Zr2S2SeTe in P3m1; LDA; computed band gap 0.00 eV
tetragonal Ag1 Au2 Cu1 in P4/mmm; HSE12s; N(E) within ~0.2 eV of EF 0.230 states/eV per atom; mean Fermi speed 13.32 10⁵ m/s